Computed values

| compound | symmetry | case | method | remark | configurational energy relative to the ordered Cm structure containing 25% unlike pairs [meV/atom] |
|---|---|---|---|---|---|
| Sn3Ge5S8 | Cm, monoclinic | Cm-type order, 12% pairs of dissimilar atoms | SOGGA | doubtful: it includes the strain energy of another functional's geometry | -0.022 |